Computed values

With r2SCAN+rVV10, we obtain for the reaction Ge-Se + NH3 → Ge-NH2 + H-Se of one molecule with one Ge-Se bond in GeSe glass (cleavage of one 2.43 Å bond selected for a low-lying TS, attacked Ge coordinated to 2 Se and 2 Ge, departing Se to 2 Ge, bond angle 94° at that Se) (remark: a learned potential made the glass) a computed supercell bandgap at the Γ point prior to insertion of the molecule of 1.00 eV, a computed HOMO–LUMO gap of the reactant-complex cell at Γ of 0.98 eV and a computed Γ-point band gap of the product supercell of 0.86 eV.